Simulation summary

We ran r2SCAN on monoclinic ZrO2 [No. 14] (baddeleyite form, lattice parameters a < b < c, monoclinic angle β = 99°, under (110)[00-1] shear stress only) and found that its distance between the Zr-O neighbours that the load stretches most (at 11% shear strain) is 2.533 Å, its distance between the Zr-O neighbours that the load stretches most (at 11.4% shear strain) is 2.566 Å, its distance between the Zr-O neighbours that the load stretches most (at 11.8% shear strain) is 2.610 Å and its distance between the Zr-O neighbours that the load stretches most (at 12.2% shear strain) is 2.703 Å.